Q: What does DD-r2SCANH with spin-orbit coupling give for Na4LiAu3O4 in Cm?
A: The E$_g$^dir − E$_g$ (DD-r2SCANH) is 0.50 eV.

Task: estimate the DD-r2SCANH with spin-orbit coupling result for rhombohedral Lu$_2$LiRbS$_4$ in R$\bar{3}$m, #166.
Answer: E$_g$^dir − E$_g$ (DD-r2SCANH) 0.99 eV

Task: estimate the DD-r2SCANH with spin-orbit coupling result for Rb3ZnP2H in Cm.
Answer: E$_g$^dir − E$_g$ (DD-r2SCANH) 0.45 eV

Task: estimate the DD-r2SCANH with spin-orbit coupling result for Rh2O3 in Pbca.
Answer: E$_g$^dir − E$_g$ (DD-r2SCANH) 0.01 eV